{"formula": "Si3Ge5", "sg": "P3m1, no. 156", "case": "Mn_Si center (site 1 of 3), substituted fraction x = 1/12", "xc": "PBE", "remark": "doubtful: the moment doesn't fit the electron count, so bands are partly filled on this k-mesh", "total spin magnetic moment of the cell [μ_B]": 3.409, "largest on-site spin moment [μ_B]": 3.283}
{"formula": "B2 GaNi", "xc": "BLYP", "D(E) averaged from about 0.4 eV below to about 0.4 eV above EF [states/eV per atom]": 0.477}